Computed values

crystal	space group	functional	remark	formation energy from the elements [eV per atom]	observed
monoclinic Sb3TeSe	P2/m, no. 10	r²SCAN	-	-0.08	-
La3Pt2Ge4	C2/m	HSE06	-	-1.15	-
Na4Ag2SbBi	Amm2	r²SCAN	-	-0.41	-
tetragonal HfPd4Zn5	P4/mmm, no. 123	HSE06	doubtful: it includes the strain energy of another functional's geometry	-0.60	-
cubic dicesium uranium hexabromide (Cs2UBr6)	Fm-3m, no. 225	r²SCAN	doubtful: it includes the strain energy of another functional's geometry	-1.99	-
tetragonal Ba9In4	I4/m, no. 87	PBEsol	-	-0.32	-
Ag10CuAu3	Pm	PBEsol	-	0.00	-
orthorhombic Ca2AgN	Cmcm, no. 63	vdW-DF-C09	-	-0.89	-
monoclinic Ti3Cu2Al4	C2/m, no. 12	r²SCAN	-	-0.39	-
monoclinic magnesium molybdate (MgMoO4)	C2/c, no. 15	r²SCAN+D3(BJ)-ATM	-	-2.46	MgMoO4 (C2/m): formation enthalpy = -1401.2 kJ/mol (298 K)
monoclinic CdHgSeTe	Cm, no. 8	r²SCAN+D4	-	-0.40	-
MgRuIn2	Cmcm	SG4	doubtful: it includes the strain energy of another functional's geometry	-0.05	-
monoclinic In3GaAl4Sb3As5	Pm, no. 6	MACE-MPA-0 (machine-learned potential)	-	-0.25	-
MgCdSSe	Cm	r²SCAN	-	-1.17	-
monoclinic ordered Sc4Se1.5S1.5	C2/m, no. 12	PBEsol	-	-1.55	-
monoclinic Hf2ZrTiSe8	P2, no. 3	rev-vdW-DF2	-	-1.29	-
rhombohedral SrPtAl2	R-3m, no. 166	MACE-MPA-0 (machine-learned potential)	-	-0.75	-
orthorhombic CSn3	Pmmn, no. 59	PBEsol	-	0.59	-
U2Pd2Sn	P4/mbm	r²SCAN	doubtful: it includes the strain energy of another functional's geometry	-0.45	-
rhombohedral Ti3AgS6	R-3, no. 148	PBEsol	-	-1.24	-
tetragonal K2Na2OBr2	I4/mmm, no. 139	PBEsol	-	-1.45	-
PtPdCu2	Fm-3m	HSE06	doubtful: it includes the strain energy of another functional's geometry	-0.18	-
hexagonal TaIrAl	P-62m, no. 189	r²SCAN	-	-0.72	-
triclinic Sn2SiGe3Se12	P1, no. 1	PBEsol+D3(BJ)	doubtful: it includes the strain energy of another functional's geometry	-0.13	-
Ca2Al2SiGeO8F2	C2	SevenNet-l3i5 (machine-learned potential)	-	-2.93	-
hexagonal Hf4C2AsSe	P-6m2, no. 187	PET-OMAD-S (machine-learned potential)	-	-1.17	-
monoclinic Cd4Hg3S6Se	Cm, no. 8	PET-OMat-S (machine-learned potential)	-	-0.42	-
monoclinic In5Sn6	C2/m, no. 12	PET-OMAD-S (machine-learned potential)	doubtful: it relaxed to a cell whose proportions differ from the given one's by over 8%	0.03	-
Ba2SiGeTe6	P1	PET-OMAD-S (machine-learned potential)	-	-0.69	-
monoclinic MgZn5STe2Se3	Pm, no. 6	SevenNet-l3i5+D3(BJ) (machine-learned potential)	-	-0.68	-
Nb4B7C	P-6m2	LDA	doubtful: it includes the strain energy of another functional's geometry	-0.52	-
rhombohedral LaNiCuGa	R3m, no. 160	HSE06	doubtful: it includes the strain energy of another functional's geometry	-0.45	-